Simulation summary

formula & space group & case & method & remark & computed bandgap [eV] & experiment \\
\hline
monoclinic Al$_{2}$B$_{4}$AsP$_{3}$Sb$_{2}$ & Cm, #8 & - & mBJ & - & 1.08 & - \\
monoclinic TiHfSe$_{2}$Te$_{2}$ & Pm, #6 & +1.5% (100) biaxial strain & rVV10 & - & 0.00 & - \\
hexagonal lithium iodate & - & (0001) biaxial strain, ε$_{∥}$ = +1.6%, ε$_{⊥}$ = 0 & SCAN+rVV10 & doubtful: the cell isn't fully relaxed & 3.99 & unstrained LiIO3 (P63): band gap 4.37 eV (298 K) \\
Sc2InGaN4 & Cm & - & HSE06 & - & 2.59 & - \\
rhombohedral Al$_{2}$AsBi & R3m, #160 & - & PBEsol & - & 0.00 & - \\
orthorhombic GaIn$_{3}$P$_{2}$As$_{2}$ & Amm2, #38 & +2.25% [100]/[010] shear strain & r2SCAN-L & - & 0.23 & - \\
cubic Cu$_{2}$Mo & Fd$\bar{3}$m, #227 & - & HSEsol+SOC & - & 0.00 & - \\
rhombohedral thallium(I) iodate & R3m, #160 & - & HSE06 & - & 4.07 & - \\
monoclinic niobium pentoxide & C2/m, #12 & +0.8% [100] uniaxial strain & r2SCAN+rVV10 & doubtful: it relaxed to a cell whose proportions differ from the given one's by over 8% & 2.89 & unstrained Nb2O5 (amorphous): band gap 3.4 eV \\
tetragonal Al$_{2}$InN$_{3}$ & I$\bar{4}$m2, #119 & -3% [110] uniaxial strain & HSE06 & - & 2.88 & - \\
tetragonal AlGa$_{2}$ScN$_{4}$ & P$\bar{4}$2m, #111 & -0.8% (100) biaxial strain & r2SCAN & - & 2.99 & - \\
orthorhombic BAl$_{2}$N$_{3}$ & Cmc2$_{1}$, #36 & - & DSH & - & 6.85 & - \\
Mo2ReS5Te & Cm & - & HSE06+D3(BJ) & - & 0.00 & - \\
trigonal SnGaAuPd$_{2}$ & P3m1, #156 & - & LDA & - & 0.00 & - \\
orthorhombic CdLi$_{2}$Cl$_{2}$Br$_{2}$ & Cmmm, #65 & - & PBE0 & - & 5.06 & - \\
orthorhombic cadmium diphosphide & - & - & r2SCAN50 & - & 4.27 & CdP2 (phase not stated): band gap 2.02 eV \\